DFT results

Mg3WRh4 (P4/mmm) / r²SCAN / average Mg Bader charge 1.58 e / average W Bader charge 0.84 e / average Rh Bader charge -1.40 e
NiSbS (Pmn21) / r²SCAN / average Ni Bader charge 0.20 e / average Sb Bader charge 0.56 e / average S Bader charge -0.77 e
Rb4AgCd3F12 (Im-3m) / r²SCAN / average Rb Bader charge 0.91 e / average Ag Bader charge 1.26 e / average Cd Bader charge 1.50 e / average F Bader charge -0.78 e
YbRuRhGe2 (I-4m2) / r²SCAN / average Yb Bader charge 1.52 e / average Ru Bader charge -0.56 e / average Rh Bader charge -0.71 e / average Ge Bader charge -0.12 e
SrPdF4 (I4/mcm) / r²SCAN / average Sr Bader charge 1.74 e / average Pd Bader charge 1.15 e / average F Bader charge -0.72 e
Li2MnAlO4 (P21/c) / r2SCAN+U / average Li Bader charge 0.90 e / average Mn Bader charge 1.77 e / average Al Bader charge 2.57 e / average O Bader charge -1.53 e
AgZn6In (Pmm2) / r²SCAN / average Ag Bader charge -0.34 e / average Zn Bader charge 0.05 e / average In Bader charge 0.03 e
KAgPuS3 (Cmcm) / r2SCAN+rVV10 / average K Bader charge 0.83 e / average Ag Bader charge 0.28 e / average Pu Bader charge 1.92 e / average S Bader charge -1.01 e